Relaxed structures from a DFT study of these cases:
- interstitial N in TiSi2 (Cmcm)
- interstitial N next to a vacancy of Ti in TiSi2 (Cmcm)
- interstitial N next to a vacancy of Si in TiSi2 (Cmcm)

They can include metastable forms and reference structures, such as a clean host or a free molecule. Learned potentials proposed many of the starting structures, and made any amorphous part.

A periodic cell (NSi143Ti72), relaxed in r2SCAN:
216
Lattice="-10.5825 0 -10.6963 10.5825 0 -10.6963 10.5825 -13.5139 0" pbc="T T T"
Ti 1.702 -5.455 -18.75
Ti 5.353 -5.455 -18.75
Ti 7.06 -12.122 -18.716
Ti 10.583 -12.116 -18.718
Si 8.819 -10.129 -18.72
Si 3.528 -7.533 -18.746
Si 7.066 -7.545 -18.726
Si 0.068 -3.388 -18.708
Si -1.755 -0.795 -18.715
Si 1.739 -0.727 -18.71
N 3.528 -2.962 -17.965
Si 1.967 -3.401 -17.095
Si 5.088 -3.401 -17.095
Si 3.528 -5.953 -16.975
Si 8.82 -12.732 -16.933
Si 12.325 -12.685 -16.914
Si 7.055 -10.141 -16.937
Si 10.578 -10.136 -16.935
Ti 5.29 -8.154 -16.942
Ti 8.817 -8.152 -16.939
Si 7.055 -5.97 -16.938
Si -1.732 -3.388 -16.943
Ti 0.021 -1.399 -16.943
Ti 3.528 -1.277 -16.891
Ti 7.052 -12.122 -15.151
Si 5.289 -10.129 -15.159
Si 8.813 -10.13 -15.152
Si 0.007 -7.542 -15.158
Si 3.528 -7.524 -15.172
Si 7.048 -7.542 -15.158
Si 10.579 -7.547 -15.156
Ti -1.762 -5.366 -15.155
Ti 8.817 -5.366 -15.155
Ti 1.783 -5.336 -15.173
Ti 5.272 -5.336 -15.173
Si -3.52 -3.38 -15.155
Si 0.027 -3.372 -15.17
Si 7.028 -3.372 -15.17
Si -5.291 -0.795 -15.151
Si -1.761 -0.795 -15.152
Ti 3.528 -12.125 -15.149
Ti 10.573 -12.113 -15.144
Ti 14.11 -12.109 -15.135
Si 12.341 -10.124 -15.149
Si 3.528 -3.352 -15.067
Si 1.745 -0.779 -15.14
Si 5.31 -0.779 -15.14
Si 5.288 -12.742 -13.364
Si 8.812 -12.734 -13.367
Si 12.338 -12.716 -13.36
Si 15.882 -12.716 -13.36
Si 3.528 -10.14 -13.374
Si 7.049 -10.14 -13.373
Si 10.577 -10.137 -13.368
Si 14.11 -10.139 -13.371
Ti 8.811 -8.153 -13.375
Ti 1.771 -8.146 -13.38
Ti 5.284 -8.146 -13.38
Ti 12.346 -8.149 -13.369
Si 0.013 -5.961 -13.38
Si 3.528 -5.957 -13.377
Si 7.042 -5.961 -13.38
Si 10.572 -5.972 -13.378
Si -1.751 -3.385 -13.382
Si 1.755 -3.374 -13.359
Si 5.3 -3.374 -13.359
Si 8.806 -3.385 -13.382
Ti -3.531 -1.401 -13.369
Ti -0.004 -1.389 -13.361
Ti 7.059 -1.389 -13.361
Ti 3.528 -1.376 -13.344
Ti 0.006 -12.118 -11.59
Ti 3.528 -12.117 -11.586
Ti 7.049 -12.118 -11.59
Ti 10.575 -12.119 -11.585
Ti 14.11 -12.118 -11.584
Ti 17.645 -12.119 -11.585
Si -1.758 -10.132 -11.589
Si 1.766 -10.128 -11.592
Si 5.289 -10.128 -11.592
Si 8.813 -10.132 -11.589
Si 12.344 -10.127 -11.586
Si 15.876 -10.127 -11.586
Si -3.517 -7.557 -11.598
Si 10.572 -7.557 -11.598
Si 0.007 -7.54 -11.595
Si 3.528 -7.538 -11.593
Si 7.048 -7.54 -11.595
Si 14.11 -7.516 -11.577
Ti -5.282 -5.387 -11.616
Ti -1.753 -5.366 -11.599
Ti 1.764 -5.36 -11.587
Ti 5.291 -5.36 -11.587
Ti 8.808 -5.366 -11.599
Ti 12.337 -5.387 -11.616
Si -7.055 -3.399 -11.566
Si -3.549 -3.386 -11.569
Si -0.011 -3.372 -11.578
Si 3.528 -3.368 -11.579
Si 7.066 -3.372 -11.578
Si 10.604 -3.386 -11.569
Si -8.805 -0.809 -11.569
Si -5.305 -0.809 -11.569
Si -1.775 -0.796 -11.583
Si 1.759 -0.782 -11.578
Si 5.296 -0.782 -11.578
Si 8.83 -0.796 -11.583
Si 1.766 -12.713 -9.814
Si 5.289 -12.713 -9.814
Si 8.813 -12.734 -9.803
Si 12.344 -12.722 -9.799
Si 15.876 -12.722 -9.799
Si 19.407 -12.734 -9.803
Si 0.003 -10.14 -9.808
Si 3.528 -10.139 -9.802
Si 7.052 -10.14 -9.808
Si 10.579 -10.141 -9.807
Si 14.11 -10.135 -9.807
Si 17.641 -10.141 -9.807
Ti -1.756 -8.156 -9.809
Ti 1.765 -8.151 -9.808
Ti 5.29 -8.151 -9.808
Ti 8.811 -8.156 -9.809
Ti 12.343 -8.151 -9.817
Ti 15.877 -8.151 -9.817
Si -3.51 -5.982 -9.825
Si 0 -5.967 -9.807
Si 3.528 -5.966 -9.806
Si 7.055 -5.967 -9.807
Si 10.565 -5.982 -9.825
Si 14.11 -5.873 -9.801
Si -5.314 -3.436 -9.794
Si -1.773 -3.386 -9.799
Si 1.761 -3.379 -9.8
Si 5.294 -3.379 -9.8
Si 8.828 -3.386 -9.799
Si 12.369 -3.436 -9.794
Ti -7.055 -1.434 -9.755
Ti -3.531 -1.404 -9.798
Ti -0.004 -1.395 -9.8
Ti 3.528 -1.391 -9.798
Ti 7.059 -1.395 -9.8
Ti 10.586 -1.404 -9.798
Ti 3.528 -12.115 -8.012
Ti 7.055 -12.116 -8.022
Ti 10.577 -12.122 -8.019
Ti 14.11 -12.119 -8.02
Si 1.763 -10.128 -8.022
Si 5.292 -10.128 -8.022
Si 8.819 -10.129 -8.024
Si 12.346 -10.129 -8.026
Si 15.874 -10.129 -8.026
Si 0 -7.542 -8.025
Si 3.528 -7.543 -8.025
Si 7.055 -7.542 -8.025
Si 10.572 -7.545 -8.03
Ti -1.772 -5.366 -8.025
Ti 1.761 -5.363 -8.024
Ti 5.294 -5.363 -8.024
Ti 8.827 -5.366 -8.025
Si -3.596 -3.388 -8.012
Si -0.01 -3.375 -8.021
Si 3.528 -3.374 -8.021
Si 7.065 -3.375 -8.021
Si -1.772 -0.795 -8.018
Si 1.761 -0.789 -8.019
Si 5.294 -0.789 -8.019
Si -5.266 -0.727 -8.014
Si 5.313 -12.685 -6.218
Si 8.818 -12.732 -6.237
Si 12.346 -12.728 -6.236
Si 15.874 -12.728 -6.236
Si 3.528 -10.134 -6.233
Si 7.06 -10.136 -6.239
Si 10.583 -10.141 -6.241
Si 14.11 -10.138 -6.244
Ti 1.763 -8.151 -6.242
Ti 5.292 -8.151 -6.242
Ti 8.821 -8.152 -6.243
Ti 12.347 -8.154 -6.245
Si -0.005 -5.968 -6.243
Si 3.528 -5.969 -6.242
Si 7.06 -5.968 -6.243
Si 10.582 -5.97 -6.242
Si -1.796 -3.388 -6.247
Si 1.759 -3.385 -6.24
Si 5.296 -3.385 -6.24
Ti -3.548 -1.399 -6.246
Ti -0.008 -1.399 -6.237
Ti 3.528 -1.398 -6.238
Ti 7.063 -1.399 -6.237
Ti 10.586 -12.122 -4.455
Si 5.296 -10.124 -4.452
Si 8.824 -10.13 -4.456
Si 12.349 -10.129 -4.463
Si 3.528 -7.55 -4.461
Si 7.058 -7.547 -4.46
Ti 1.76 -5.369 -4.463
Ti 5.295 -5.369 -4.463
Si -0.007 -3.38 -4.459
Si 3.528 -3.382 -4.459
Si -1.767 -0.795 -4.455
Si 1.763 -0.795 -4.454
Ti 7.064 -12.113 -4.447
Si 8.826 -12.734 -2.67
Si 12.349 -12.742 -2.668
Si 7.06 -10.137 -2.671
Si 10.589 -10.14 -2.676
Ti 8.827 -8.153 -2.678
Ti 5.292 -8.149 -2.673
Si 3.528 -5.971 -2.687
Si 7.066 -5.972 -2.682
Si 1.761 -3.395 -2.678
Si 5.294 -3.395 -2.678
Ti 0.003 -1.401 -2.672
Ti 3.528 -1.408 -2.665

A periodic cell (NSi143Ti72), relaxed in r2SCAN:
216
Lattice="-10.5825 0 -10.6963 10.5825 0 -10.6963 10.5825 -13.5139 0" pbc="T T T"
Si 7.058 -10.134 -20.498
Si 1.835 -3.397 -20.473
Ti 7.062 -12.12 -18.719
Ti 10.593 -12.121 -18.719
Si 5.292 -10.119 -18.719
Si 8.826 -10.136 -18.719
Si 3.528 -7.473 -18.719
Si 7.056 -7.528 -18.719
Ti 1.718 -5.379 -18.719
Ti 5.337 -5.379 -18.719
Si 0.048 -3.387 -18.719
Si 1.78 -0.877 -18.719
Si -1.742 -0.789 -18.719
Si 1.835 -3.397 -16.964
Si 5.22 -3.397 -16.964
Si 8.828 -12.729 -16.937
Si 12.326 -12.743 -16.902
Si 3.528 -10.125 -16.94
Si 7.058 -10.134 -16.94
Si 10.585 -10.142 -16.934
Ti 8.821 -8.153 -16.938
Ti 5.289 -8.139 -16.938
Si 7.056 -5.964 -16.929
Si 3.528 -5.853 -16.948
Si -1.748 -3.382 -16.943
Ti 0.028 -1.399 -16.938
Ti 3.528 -1.329 -16.704
Ti 3.528 -12.117 -15.161
Ti 7.061 -12.115 -15.161
Si 5.292 -10.121 -15.162
Si 8.819 -10.128 -15.154
Si -0.001 -7.545 -15.152
Si 3.528 -7.504 -15.173
Si 7.056 -7.545 -15.152
Si 10.584 -7.549 -15.155
Ti -1.761 -5.365 -15.154
Ti 8.816 -5.365 -15.154
Si 0.036 -3.376 -15.178
Si 7.019 -3.376 -15.178
Si -5.282 -0.786 -15.169
Si -1.75 -0.791 -15.16
Ti 10.578 -12.115 -15.146
Ti 14.11 -12.12 -15.132
Si 12.344 -10.132 -15.146
Ti 1.761 -5.374 -15.128
Ti 5.294 -5.374 -15.128
Si 3.528 -3.394 -15.122
Si 1.723 -0.788 -15.086
Si 5.332 -0.788 -15.086
Si 5.3 -12.707 -13.398
Si 8.819 -12.737 -13.37
Si 3.528 -10.138 -13.377
Si 7.055 -10.135 -13.376
Si 10.582 -10.135 -13.365
Si 14.11 -10.138 -13.364
Ti 1.766 -8.148 -13.375
Ti 5.289 -8.148 -13.375
Ti 8.819 -8.149 -13.37
Ti 12.348 -8.148 -13.366
Si -0.004 -5.971 -13.365
Si 3.528 -5.971 -13.356
Si 7.059 -5.971 -13.365
Si 10.579 -5.971 -13.376
Si -1.764 -3.389 -13.37
Si 8.819 -3.389 -13.37
Ti -3.514 -1.399 -13.398
Si 12.337 -12.707 -13.343
Si 15.883 -12.707 -13.343
Si 1.754 -3.388 -13.349
Si 5.301 -3.388 -13.349
Ti -0.013 -1.399 -13.343
Ti 3.528 -1.4 -13.338
Ti 7.069 -1.399 -13.343
Si -8.86 -0.788 -11.655
Si -5.25 -0.788 -11.655
Ti -0.004 -12.115 -11.595
Ti 3.528 -12.12 -11.609
Ti 7.059 -12.115 -11.595
Ti 10.576 -12.115 -11.58
Ti 14.11 -12.117 -11.579
Ti 17.644 -12.115 -11.58
Si -1.763 -10.128 -11.587
Si 1.762 -10.132 -11.595
Si 5.293 -10.132 -11.595
Si 8.818 -10.128 -11.587
Si 12.346 -10.121 -11.579
Si 15.874 -10.121 -11.579
Si 3.528 -7.556 -11.585
Si -3.526 -7.545 -11.588
Si 0.001 -7.549 -11.586
Si 7.054 -7.549 -11.586
Si 10.581 -7.545 -11.588
Si 14.11 -7.504 -11.568
Ti -5.288 -5.374 -11.613
Ti -1.766 -5.365 -11.587
Ti 1.759 -5.369 -11.577
Ti 5.296 -5.369 -11.577
Ti 8.821 -5.365 -11.587
Ti 12.343 -5.374 -11.613
Si -3.564 -3.376 -11.563
Si -0.012 -3.38 -11.578
Si 3.528 -3.382 -11.575
Si 7.067 -3.38 -11.578
Si 10.619 -3.376 -11.563
Si -1.777 -0.791 -11.581
Si 1.754 -0.786 -11.572
Si 5.301 -0.786 -11.572
Si 8.832 -0.791 -11.581
Ti -7.055 -1.329 -10.037
Si 1.743 -12.743 -9.838
Si 5.312 -12.743 -9.838
Si 8.809 -12.729 -9.804
Si 12.343 -12.72 -9.797
Si 15.877 -12.72 -9.797
Si 19.411 -12.729 -9.804
Si 3.528 -10.158 -9.811
Si 0.003 -10.142 -9.806
Si 7.052 -10.142 -9.806
Si 10.58 -10.134 -9.801
Si 14.11 -10.125 -9.801
Ti -1.762 -8.153 -9.803
Ti 1.767 -8.162 -9.803
Ti 5.288 -8.162 -9.803
Ti 8.817 -8.153 -9.803
Ti 12.349 -8.139 -9.803
Ti 15.871 -8.139 -9.803
Si -3.526 -5.964 -9.812
Si -0.003 -5.974 -9.802
Si 3.528 -5.977 -9.803
Si 7.058 -5.974 -9.802
Si 10.581 -5.964 -9.812
Si 14.11 -5.853 -9.793
Si -5.363 -3.397 -9.777
Si -1.78 -3.382 -9.798
Si 1.759 -3.383 -9.8
Si 5.296 -3.383 -9.8
Si 8.835 -3.382 -9.798
Ti -3.556 -1.399 -9.803
Ti -0.011 -1.393 -9.799
Ti 3.528 -1.394 -9.802
Ti 7.066 -1.393 -9.799
Ti 10.611 -1.399 -9.803
Ti 3.528 -12.172 -8.022
Ti 7.045 -12.121 -8.022
Ti 10.576 -12.12 -8.022
Ti 14.11 -12.115 -8.022
Si 1.767 -10.154 -8.022
Si 5.288 -10.154 -8.022
Si 8.811 -10.136 -8.022
Si 12.346 -10.119 -8.022
Si 3.528 -7.552 -8.022
Si 0.002 -7.549 -8.022
Si 7.053 -7.549 -8.022
Si 10.582 -7.528 -8.022
Ti -1.764 -5.365 -8.022
Ti 1.762 -5.367 -8.022
Ti 5.293 -5.367 -8.022
Ti 8.819 -5.365 -8.022
Si -3.575 -3.387 -8.022
Si -0.008 -3.377 -8.022
Si 3.528 -3.377 -8.022
Si 7.063 -3.377 -8.022
N -7.055 -1.116 -8.022
Si -5.308 -0.877 -8.022
Si -1.785 -0.789 -8.022
Si 1.758 -0.788 -8.022
Si 5.297 -0.788 -8.022
Si 5.312 -12.743 -6.206
Si 8.809 -12.729 -6.241
Si 12.343 -12.72 -6.247
Si 15.877 -12.72 -6.247
Si 3.528 -10.158 -6.233
Si 7.052 -10.142 -6.238
Si 10.58 -10.134 -6.243
Ti 1.767 -8.162 -6.241
Ti 5.288 -8.162 -6.241
Ti 8.817 -8.153 -6.242
Ti 12.349 -8.139 -6.242
Si -0.003 -5.974 -6.242
Si 3.528 -5.977 -6.242
Si 7.058 -5.974 -6.242
Si 10.581 -5.964 -6.232
Si -1.78 -3.382 -6.247
Si 1.759 -3.383 -6.245
Si 5.296 -3.383 -6.245
Ti -3.556 -1.399 -6.242
Ti -0.011 -1.393 -6.245
Ti 3.528 -1.394 -6.242
Ti 7.066 -1.393 -6.245
Ti 10.576 -12.115 -4.465
Si 8.818 -10.128 -4.457
Si 12.346 -10.121 -4.465
Si 3.528 -7.556 -4.459
Si 7.054 -7.549 -4.458
Ti 1.759 -5.369 -4.467
Ti 5.296 -5.369 -4.467
Si -0.012 -3.38 -4.467
Si 3.528 -3.382 -4.469
Si 7.067 -3.38 -4.467
Si -1.777 -0.791 -4.464
Si 1.754 -0.786 -4.473
Ti 7.059 -12.115 -4.449
Si 5.293 -10.132 -4.449
Si 8.819 -12.737 -2.674
Si 12.337 -12.707 -2.701
Si 7.055 -10.135 -2.669
Si 10.582 -10.135 -2.679
Ti 5.289 -8.148 -2.67
Ti 8.819 -8.149 -2.674
Si 3.528 -5.971 -2.689
Si 7.059 -5.971 -2.679
Si 1.754 -3.388 -2.696
Si 5.301 -3.388 -2.696
Ti -0.013 -1.399 -2.701
Ti 3.528 -1.4 -2.706
Si 3.528 -3.394 -0.922
